First-principles data

When the reaction Si-C + HCl → Si-Cl + H-C of one molecule with one Si-C bond in a-SiOCN (11 at.% H, Si40O40N18C10H14 supercell) (one representative site: d(Si–C) = 2.02 Å, attacked Si neighbors 2 O + 2 C, leaving C neighbors 4 Si, ∠Si–C–Si = 100°, 110°, 122° from this bond) is calculated with rev-vdW-DF2 on r2SCAN+rVV10 geometries (remark: barely checked against measurements; the glass is a bond-switching model; other bonds change too; probably about 0.2 eV too low, to judge by coupled cluster on molecules; the highest of 2 saddles), the reaction barrier measured from the free molecule and the empty glass is 1.86 eV and the reaction barrier measured from the molecule's most stable state beside the bond is 2.20 eV. We ran r2SCAN+rVV10 on a bilayer of HfSSe (S-Hf-Se from the bottom) on HfSSe (Se-Hf-S from the bottom) with its upper layer shifted 5/6 of the cell's long diagonal from AcB BaC stacking (sites lettered from the bottom, anions in capitals, AcB CbA is at 1/3) (remark: not checked against measurements) and found that its relative energy with respect to AcB CbA stacking is 27.50 meV per unit cell and its interlayer distance between facing atomic planes is 3.353 Å.